* non-crystalline Si26As14Te48S12 (at.%): r²SCAN+rVV10 (remark: a learned potential made the glass) mass density (ρ) 4.10 g/cc
* non-crystalline SnO2–Al2O3 (80.2 mol% SnO2, 19.8 mol% Al2O3): r²SCAN+rVV10 (remark: a learned potential made the glass) mass density (ρ) 5.83 g/cc